Calculated properties

## cubic manganese hexafluorozirconate in Fm-3m
r2SCAN meta-GGA results
cell volume per atom: 17.5 Å^3/atom

## tetragonal NaCdAs in P4/nmm
the RPA on a second structure type (on r²SCAN's orbitals) results
RPA relative energy of the half-Heusler phase: 33 meV per atom

## rhombohedral MgAl10O16 in R3m
an optimally tuned hybrid results
theoretical electronic band gap: 8.44 eV

## monoclinic TiNb2C3 in C2/c, (131) facet
r2SCAN meta-GGA results
specific surface energy: 1.66 J/m²

## Zr3TaSi2 in Fmm2
r2SCAN meta-GGA results
compression modulus: 152 GPa

## hexagonal LaCd3As3 in P63/mmc
r²SCAN+rVV10 results
density: 6.37 g/cc
energy above the convex hull of competing phases: -16 meV per atom
cohesive energy Ec: 3.15 eV per atom

## tetragonal Tl2HgGeTe4 in I-42m
G0W0 from r²SCAN results
minimum direct gap from r²SCAN-based G₀W₀: 0.91 eV
difference between the direct and fundamental band gaps (G0W0 from r2SCAN): 0.36 eV

## cubic Zr3Zn in Pm-3m
r2SCAN meta-GGA results
compression modulus: 97 GPa

## orthorhombic CsNdCdTe3 in Cmcm
r²SCAN+rVV10 results
density: 5.56 g/cc
energy above the convex hull of competing phases: -22 meV per atom
observed: density = 5.596 g/cm³ (orthorhombic, X-ray density)

## triclinic AgSb2F12 (silver(II) hexafluoroantimonate) in P-1, (10-2) facet
r²SCAN+rVV10 results
specific surface energy: 0.25 J/m²

## tetragonal V4Mo3Al in P4/mmm, (113) facet
r2SCAN meta-GGA results
E_vac − EF: 4.39 eV

## orthorhombic BiScSe3 in Pnma
rev-vdW-DF2 results
Debye velocity vD: 1.85 km s⁻¹
max. P-wave velocity VP over all directions: 3.69 km s⁻¹
minimum acoustic velocity v_min over all propagation directions: 1.36 km s⁻¹
polycrystalline specific acoustic impedance ρv_L: 19.6 MRayl
Cahill minimum thermal conductivity κ_min at room temperature: 0.40 W/(m·K)

## orthorhombic SrMn2F6 in Pbcn
a test of r²SCAN+U's magnetic order (no splitting calculated) results
remark: not an altermagnet, but too close in energy to one to be ranked
average altermagnetic spin splitting (HSE06): 0.000 eV

## tetragonal Ti2CoNi in P4/mmm
r2SCAN meta-GGA results
cell volume per atom: 13.3 Å^3/atom

## calcite-type scandium orthoborate in R-3c
r²SCAN+rVV10 results
ΔHf: -3.32 eV per atom

## tetragonal AlSi2P in I-42d
diffusion Monte Carlo on cohesion (with LDA's fixed nodes, against r²SCAN) results
change in cohesive energy on going from DFT to diffusion QMC: -0.04 eV per atom